First-principles data

r2SCAN gives hexagonal Ti₄InN₃ in P6₃/mmc a phonon-limited resistivity at 300 K along the best direction in r2SCAN, with any correction for spin-orbit coupling of 58.96 μΩ cm.

r2SCAN predicts that Ni2AlSi3 in P-4m2 (spin-orbit: if heavy) has a phonon-limited resistivity at 300 K along the best direction in r2SCAN, with any correction for spin-orbit coupling of 5.43 μΩ cm, a ratio of the highest to the lowest resistivity by direction in r2SCAN, with any correction for spin-orbit coupling of 1.02, a phonon-limited resistivity at 77 K by Ziman's formula in r2SCAN, with any correction for spin-orbit coupling of 0.44 μΩ cm, a rise of the phonon-limited resistivity with temperature at 300 K in r2SCAN, with any correction for spin-orbit coupling of 0.424 % per K, a Drude lifetime of the electrons at 300 K in r2SCAN, with any correction for spin-orbit coupling of 23.8 fs and a plasma energy in r2SCAN, with any correction for spin-orbit coupling of 6.13 eV.

r2SCAN predicts that Y5Se4S in I4/mmm has a phonon-limited resistivity at 300 K along the best direction in r2SCAN, with any correction for spin-orbit coupling of 40.82 μΩ cm.

r2SCAN predicts that Mg2RuSi in P63/mmc (spin-orbit: if heavy) has a phonon-limited resistivity at 300 K along the best direction in r2SCAN, with any correction for spin-orbit coupling of 32.11 μΩ cm, a ratio of the highest to the lowest resistivity by direction in r2SCAN, with any correction for spin-orbit coupling of 2.05, a phonon-limited resistivity at 77 K by Ziman's formula of 6.80 μΩ cm, a rise of the phonon-limited resistivity with temperature at 300 K in r2SCAN, with any correction for spin-orbit coupling of 0.362 % per K, a Drude lifetime of the electrons at 300 K in r2SCAN, with any correction for spin-orbit coupling of 4.4 fs and a plasma energy in r2SCAN, with any correction for spin-orbit coupling of 5.36 eV.

r2SCAN gives L21 AlNi₂Sc a phonon-limited resistivity at 300 K along the best direction in r2SCAN, with any correction for spin-orbit coupling of 13.32 μΩ cm.

r2SCAN predicts that cubic Cu₃AsS₄ in P4̄3m has a phonon-limited resistivity at 300 K along the best direction in r2SCAN, with any correction for spin-orbit coupling of 71.96 μΩ cm.

r2SCAN gives SmPd2Ga2 in I4/mmm a phonon-limited resistivity at 300 K along the best direction in r2SCAN, with any correction for spin-orbit coupling of 23.01 μΩ cm.

r2SCAN gives orthorhombic V₂TiC in Cmcm a phonon-limited resistivity at 300 K along the best direction in r2SCAN, with any correction for spin-orbit coupling of 39.11 μΩ cm.

r2SCAN gives cubic perovskite BaNbO3 in Pm-3m a phonon-limited resistivity at 300 K along the best direction in r2SCAN, with any correction for spin-orbit coupling of 9.94 μΩ cm.

r2SCAN gives gamma-Nb4N3 in I4/mmm a phonon-limited resistivity at 300 K along the best direction in r2SCAN, with any correction for spin-orbit coupling of 33.17 μΩ cm.

r2SCAN predicts that tetragonal PdNa₂H₂ in I4/mmm has a phonon-limited resistivity at 300 K along the best direction in r2SCAN, with any correction for spin-orbit coupling of 25.12 μΩ cm.

r2SCAN predicts that Sc4GaS3 in I4/mmm has a phonon-limited resistivity at 300 K along the best direction in r2SCAN, with any correction for spin-orbit coupling of 23.45 μΩ cm.

r2SCAN gives orthorhombic Ru₂PrSiC in Cmcm a phonon-limited resistivity at 300 K along the best direction in r2SCAN, with any correction for spin-orbit coupling of 26.17 μΩ cm.

r2SCAN gives tetragonal Ag₁₂Sr in I4/mmm a phonon-limited resistivity at 300 K along the best direction in r2SCAN, with any correction for spin-orbit coupling of 7.16 μΩ cm.

r2SCAN predicts that rhombohedral Cd₂Pd₁₅La₂ in R3̄m (spin-orbit: if heavy) has a phonon-limited resistivity at 300 K along the best direction in r2SCAN, with any correction for spin-orbit coupling of 59.52 μΩ cm, a ratio of the highest to the lowest resistivity by direction in r2SCAN, with any correction for spin-orbit coupling of 1.69, a phonon-limited resistivity at 77 K by Ziman's formula in r2SCAN, with any correction for spin-orbit coupling of 15.29 μΩ cm, a rise of the phonon-limited resistivity with temperature at 300 K in r2SCAN, with any correction for spin-orbit coupling of 0.342 % per K, a Drude lifetime of the electrons at 300 K in r2SCAN, with any correction for spin-orbit coupling of 8.3 fs and a plasma energy in r2SCAN, with any correction for spin-orbit coupling of 2.93 eV.

r2SCAN predicts that RhZn in Pm-3m has a phonon-limited resistivity at 300 K along the best direction in r2SCAN, with any correction for spin-orbit coupling of 4.70 μΩ cm.

r2SCAN gives orthorhombic La₃B₂N₄ in Immm a phonon-limited resistivity at 300 K along the best direction in r2SCAN, with any correction for spin-orbit coupling of 20.07 μΩ cm.

r2SCAN gives La4Zn2O in I4/mmm a phonon-limited resistivity at 300 K along the best direction in r2SCAN, with any correction for spin-orbit coupling of 50.84 μΩ cm.

r2SCAN predicts that cubic PdV₇ in Im3̄m (spin-orbit: if heavy) has a phonon-limited resistivity at 300 K along the best direction in r2SCAN, with any correction for spin-orbit coupling of 30.83 μΩ cm, a ratio of the highest to the lowest resistivity by direction in r2SCAN, with any correction for spin-orbit coupling of 1.00, a phonon-limited resistivity at 77 K by Ziman's formula in r2SCAN, with any correction for spin-orbit coupling of 4.04 μΩ cm, a rise of the phonon-limited resistivity with temperature at 300 K in r2SCAN, with any correction for spin-orbit coupling of 0.375 % per K, a Drude lifetime of the electrons at 300 K in r2SCAN, with any correction for spin-orbit coupling of 7.9 fs and a plasma energy in r2SCAN, with any correction for spin-orbit coupling of 4.49 eV.

r2SCAN predicts that monoclinic GaPd₂Ca₂ in C2/c has a phonon-limited resistivity at 300 K along the best direction in r2SCAN, with any correction for spin-orbit coupling of 10.48 μΩ cm.

r2SCAN predicts that orthorhombic Al₂Zn₁₀Ca in Fmmm has a phonon-limited resistivity at 300 K along the best direction in r2SCAN, with any correction for spin-orbit coupling of 12.67 μΩ cm.

r2SCAN gives Sc3Zr2N4 in C2/m a phonon-limited resistivity at 300 K along the best direction in r2SCAN, with any correction for spin-orbit coupling of 36.79 μΩ cm.

r2SCAN gives orthorhombic MoZrSi in Pnma a phonon-limited resistivity at 300 K along the best direction in r2SCAN, with any correction for spin-orbit coupling of 32.86 μΩ cm.

r2SCAN predicts that CaNiGa2 in Cmcm has a phonon-limited resistivity at 300 K along the best direction in r2SCAN, with any correction for spin-orbit coupling of 13.03 μΩ cm.

r2SCAN gives Ti3NbC4 in Pm-3m (spin-orbit: if heavy) a phonon-limited resistivity at 300 K along the best direction in r2SCAN, with any correction for spin-orbit coupling of 15.95 μΩ cm, a ratio of the highest to the lowest resistivity by direction in r2SCAN, with any correction for spin-orbit coupling of 1.00, a phonon-limited resistivity at 77 K by Ziman's formula in r2SCAN, with any correction for spin-orbit coupling of 0.87 μΩ cm, a rise of the phonon-limited resistivity with temperature at 300 K in r2SCAN, with any correction for spin-orbit coupling of 0.502 % per K, a Drude lifetime of the electrons at 300 K of 11.9 fs and a plasma energy in r2SCAN of 5.08 eV.

r2SCAN predicts that AlTi₂N MAX phase (spin-orbit: if heavy) has a phonon-limited resistivity at 300 K along the best direction in r2SCAN, with any correction for spin-orbit coupling of 15.90 μΩ cm, a ratio of the highest to the lowest resistivity by direction in r2SCAN, with any correction for spin-orbit coupling of 1.51, a phonon-limited resistivity at 77 K by Ziman's formula of 0.95 μΩ cm, a rise of the phonon-limited resistivity with temperature at 300 K in r2SCAN, with any correction for spin-orbit coupling of 0.456 % per K, a Drude lifetime of the electrons at 300 K in r2SCAN, with any correction for spin-orbit coupling of 17.6 fs and a plasma energy in r2SCAN, with any correction for spin-orbit coupling of 3.94 eV.

r2SCAN gives orthorhombic InNi₂Tb₂ in Cmmm a phonon-limited resistivity at 300 K along the best direction in r2SCAN, with any correction for spin-orbit coupling of 13.27 μΩ cm.

r2SCAN predicts that rhombohedral Y₄N₃ in R3̄m has a phonon-limited resistivity at 300 K along the best direction in r2SCAN, with any correction for spin-orbit coupling of 21.43 μΩ cm.

r2SCAN predicts that hexagonal Pd₂Si has a phonon-limited resistivity at 300 K along the best direction in r2SCAN, with any correction for spin-orbit coupling of 17.96 μΩ cm.

r2SCAN gives tetragonal Zn₃HoCa₂ in P4/mmm (spin-orbit: if heavy) a phonon-limited resistivity at 300 K along the best direction in r2SCAN, with any correction for spin-orbit coupling of 24.78 μΩ cm, a ratio of the highest to the lowest resistivity by direction in r2SCAN, with any correction for spin-orbit coupling of 1.22, a phonon-limited resistivity at 77 K by Ziman's formula in r2SCAN, with any correction for spin-orbit coupling of 5.41 μΩ cm, a rise of the phonon-limited resistivity with temperature at 300 K in r2SCAN, with any correction for spin-orbit coupling of 0.346 % per K, a Drude lifetime of the electrons at 300 K in r2SCAN, with any correction for spin-orbit coupling of 7.9 fs and a plasma energy in r2SCAN, with any correction for spin-orbit coupling of 4.84 eV.

r2SCAN predicts that tetragonal In₂CuSc in I4/mmm has a phonon-limited resistivity at 300 K along the best direction in r2SCAN, with any correction for spin-orbit coupling of 11.46 μΩ cm.

r2SCAN gives trigonal Nb₂TiC₃ in P3̄m1 (spin-orbit: if heavy) a phonon-limited resistivity at 300 K along the best direction in r2SCAN, with any correction for spin-orbit coupling of 21.16 μΩ cm, a ratio of the highest to the lowest resistivity by direction in r2SCAN, with any correction for spin-orbit coupling of 1.07, a phonon-limited resistivity at 77 K by Ziman's formula in r2SCAN, with any correction for spin-orbit coupling of 2.06 μΩ cm, a rise of the phonon-limited resistivity with temperature at 300 K in r2SCAN, with any correction for spin-orbit coupling of 0.437 % per K, a Drude lifetime of the electrons at 300 K in r2SCAN, with any correction for spin-orbit coupling of 5.8 fs and a plasma energy in r2SCAN, with any correction for spin-orbit coupling of 6.20 eV.